DFT results

Formula & Space group & Case & Method & Mean atomic volume [Å^3/atom] \\
\hline
Ti2ZrHfO8 & Cm, #8 & -3% uniaxial strain parallel to [010] & PET-OMAD-S (machine-learned potential) & 12.9 \\
HfCr2 & P63/mmc & - & GGA-PBEsol & 14.3 \\